DFT results

At the ωB97M-V/C-PCM//B3LYP-D4 level, the transformation of NH3 plus SiF(OH)3 into HF plus Si(OH)3(NH2) under aqueous conditions (undissociated molecules at 1 mol/L in pure water, no explicit solvent) (remark: checked against only a few measurements) shows a Gibbs free energy of reaction at 25 °C of 81.8 kJ mol⁻¹.